[RPBE on r²SCAN geometries] In at an Ru site in a-Ru72B28, unweighted average over sites (remark: not checked against measurements; a learned potential made the glass; only 1 site gave a value; sites were chosen for an easy hop of the host's atom): energy barrier for hopping into an adjacent Ru vacancy = 0.30 eV
[PBEsol on r²SCAN geometries] P at an Ru site in a-Ru72B28, unweighted average over sites (remark: not checked against measurements; a learned potential made the glass; some hops end in hardly any well; only 2 sites gave a value; sites were chosen for an easy hop of the host's atom): energy barrier for hopping into an adjacent Ru vacancy = 0.88 eV